Calculated properties

With r2SCAN+rVV10 shifted to the HSE06 gap, we obtain for Ba2 Te4 Ti1 in P2_1/m, No. 11 a refractive index at long wavelengths of 2.73, an electronic permittivity of 7.44, a refractive index at 589 nm of 3.55, a birefringence at long wavelengths of 0.086, a birefringence at 589 nm of 0.535 and an onset of direct absorption at 1 per μm of 1.95 eV.
Calculations on Li2TlInCl6 in R-3 with HSE06 hybrid DFT yield a calculated band gap of 4.5 eV.
With r2SCAN with spin–orbit coupling, we obtain for MgCd4S5 in I-4 a valence spin splitting of 0.00 meV and a conduction spin splitting of 0.00 meV.
With r2SCAN meta-GGA, we obtain for Au2 Ca1 S2 in I4_1/amd, No. 141 a bulk over shear modulus of 3.06, a longitudinal sound speed of 3.01 km/s, a transverse sound speed of 1.44 km/s, a mean sound speed of 1.62 km/s, a Debye temperature of 171 K and a minimum lattice thermal conductivity of 0.41 W/(m K).
With r2SCAN meta-GGA, we obtain for WNi4Rh in C2/m a magnetisation of 0.25 T and a spin polarisation at Fermi level of -3 %.
Calculations on CrFeB in C2/m with r2SCAN meta-GGA yield a states at the Fermi level per eV per atom of its element (Cr 3d) of 0.86, a states at the Fermi level per eV per atom of its element (Fe 3d) of 0.53 and a states at the Fermi level per eV per atom of its element (B 2p) of 0.067.
With r2SCAN meta-GGA, we obtain for B2 Hf2 V1 in P4/mbm, No. 127 a states at Fermi level with spin-orbit coupling of 0.33 per eV per atom and a cohesive energy with spin-orbit coupling of 6.49 eV/atom.
Calculations on Ca3TeO6 in R3 with r2SCAN meta-GGA yield an elastic constant (C11) of 225 GPa, an elastic constant (C12) of 98.9 GPa, an elastic constant (C13) of 74.4 GPa, an elastic constant (C33) of 128 GPa, an elastic constant (C44) of 67.7 GPa and an elastic constant (C14) of -3.5 GPa.
Calculations on Ni2RhZn3 in Cmmm with r2SCAN meta-GGA yield a reflectance (450 nm) of 52 %, a reflectance (550 nm) of 58 %, a reflectance (633 nm) of 59 % and a reflectance (650 nm) of 60 %.
With r2SCAN meta-GGA, we obtain for Hg1 Ti1 in P4/mmm, No. 123 an absorption of a small sphere in water (400 to 700 nm) of 16 μm²/μm³ and an absorption of a small sphere in water (700 to 1350 nm) of 6.3 μm²/μm³.
With r2SCAN meta-GGA, we obtain for Al3 Cu1 La2 Zn4 in P-4m2, No. 115 an interband ε2 (0.5 eV) of 79, an interband ε2 (0.75 eV) of 36, an interband ε2 (1 eV) of 25, an interband ε2 (1.25 eV) of 22, an interband ε2 (1.5 eV) of 22 and an interband ε2 (2 eV) of 21.
Calculations on Ac1 Cu2 Ge1 Si1 in I4mm, No. 107 with r2SCAN meta-GGA yield a states at the Fermi level of 0.29 per eV per atom.
With r2SCAN meta-GGA, we obtain for Ca2Au6Sn3 in P-62m a nearest neighbours (Au–Sn) of 2.63 Å and a nearest neighbours (Ca–Au) of 3.32 Å.
With r2SCAN+rVV10 shifted to the HSE06 gap, we obtain for Rb2Li2HfSe4 in C2/m a refractive index at long wavelengths of 2.34, an electronic permittivity of 5.48, a refractive index at 589 nm of 2.63, a birefringence at long wavelengths of 0.179, a birefringence at 589 nm of 0.469 and an onset of direct absorption at 1 per μm of 1.93 eV.
With r2SCAN meta-GGA, we obtain for Mo3 Ta2 in I4/mmm, No. 139 (remark: metallic, and in good metals electrons carry most of the heat) an electronic thermal conductivity by Wiedemann Franz at 300 K of 130 W/(m K), a bulk over shear modulus of 2.47, a longitudinal sound speed of 5.39 km/s, a transverse sound speed of 2.76 km/s, a mean sound speed of 3.10 km/s, a Debye temperature of 363 K and a minimum lattice thermal conductivity of 0.94 W/(m K).
With r2SCAN+rVV10, we obtain for C10H7F3O3 in P-1, No. 2 an elastic constant (C11) of 20.2 GPa, an elastic constant (C12) of 8.6 GPa, an elastic constant (C13) of 11.9 GPa, an elastic constant (C22) of 16.9 GPa, an elastic constant (C23) of 14.0 GPa and an elastic constant (C33) of 21.7 GPa.
Calculations on Fe1 Si1 W1 in F-43m, No. 216 with r2SCAN meta-GGA yield a mean Bader basin volume (W) of 15.2 Å³, a mean Bader basin volume (Fe) of 12.5 Å³ and a mean Bader basin volume (Si) of 14.1 Å³.
With r2SCAN meta-GGA, we obtain for SrCa6O(PO4)4 in R-3m a quadrupole coupling size (Ca) of 2.58 MHz and a highest NQR line (Ca) of 0.538 MHz.
With r2SCAN meta-GGA, we obtain for Ag4 In1 Sn1 in F-43m, No. 216 (remark: metallic, and in good metals electrons carry most of the heat) a bulk over shear modulus of 3.38, a longitudinal sound speed of 3.47 km/s, a transverse sound speed of 1.60 km/s, a mean sound speed of 1.80 km/s, a Debye temperature of 197 K and a minimum lattice thermal conductivity of 0.50 W/(m K).
Calculations on Cl4 Eu1 Fr2 in I4/mmm, No. 139 with r2SCAN+rVV10 yield a hole mass (in the ab plane) of 14 m_e.
Calculations on Br4 S2 Tl2 U1 in C2/m, No. 12 with r2SCAN+rVV10 shifted to the HSE06 gap yield a refractive index at 589 nm (along b) of 2.32, a refractive index at 589 nm (at 27° from c) of 2.37 and a refractive index at 589 nm (at 11° from a) of 2.56.
With r2SCAN+rVV10, we obtain for NiNF in P-3m1 a hole mass (in the ab plane) of 9.6 m_e and a hole mass (along c) of 10 m_e.
With r2SCAN meta-GGA, we obtain for hexagonal MnFeP in P-62m, No. 189 a nearest neighbours (Fe–P) of 2.25 Å and a nearest neighbours (Mn–P) of 2.45 Å.
Calculations on C4H5AgN4S2 in P-1 with r2SCAN+rVV10 yield a shear modulus of 4.8 GPa, a Young's modulus of 12.8 GPa, a Poisson ratio of 0.34, a density of 2.39 g/cm³, a hydrostatic bulk modulus of 13.0 GPa and a universal anisotropy index of 13.